Computed values

Compound; Space group; Case; Functional; Calculated bandgap energy [eV]; expt.
Ti4VIn3; I4/mmm; ε_[100] = +3%, uniaxial; HSE06; 0.0; -
BiSeBr; P21/m; on the lattice of BiSeI; HSE06+D3; 1.9; unstrained BiSeBr (Pnma): optical gap 1.54 eV (light polarised E perpendicular to c)